{"compound": "Cs3RbAuCl3", "space_group": "Pm-3m", "system": "temperature: 600, bands: hse06, doping: 21", "method": "Boltzmann transport at a constant relaxation time (r²SCAN's bands fitted to HSE06's, with spin-orbit coupling)", "thermopower at 600 K for hole doping of 10²¹ cm⁻³ within the constant scattering time approximation [μV K⁻¹]": 49, "hole conductivity effective mass at p = 10²¹ cm⁻³ and 600 K [m0]": 1.03, "Fermi surface complexity factor at a hole concentration of 10²¹ cm⁻³ and 600 K": 0.7, "power factor S²σ at optimal hole doping at 600 K for a relaxation time of 10 fs [μW/(cm K²)]": 7.6, "p-type PF_max (best axis, 600 K, τ = 10 fs) [μW/(cm K²)]": 7.6, "p-type PF_best/PF_worst at 600 K and the optimal doping for the best axis": 1.0}
{"compound": "K3SbS3", "space_group": "P213", "system": "temperature: 600, bands: hse06, doping: 21", "method": "Boltzmann transport at a constant relaxation time (r²SCAN's bands fitted to HSE06's, with spin-orbit coupling)", "thermopower at 600 K for hole doping of 10²¹ cm⁻³ within the constant scattering time approximation [μV K⁻¹]": 199, "hole conductivity effective mass at p = 10²¹ cm⁻³ and 600 K [m0]": 17.1, "Fermi surface complexity factor at a hole concentration of 10²¹ cm⁻³ and 600 K": 0.1, "power factor S²σ at optimal hole doping at 600 K for a relaxation time of 10 fs [μW/(cm K²)]": 6.5, "p-type PF_max (best axis, 600 K, τ = 10 fs) [μW/(cm K²)]": 6.5, "p-type PF_best/PF_worst at 600 K and the optimal doping for the best axis": 1.0}